Crystal & Symmetry & Method & Inverse range of the dielectric screening [Å⁻¹] \\
\hline
Ga8SbAs7 & F-43m & a fit to the RPA's screening (on r2SCAN's bands) & 1.20 \\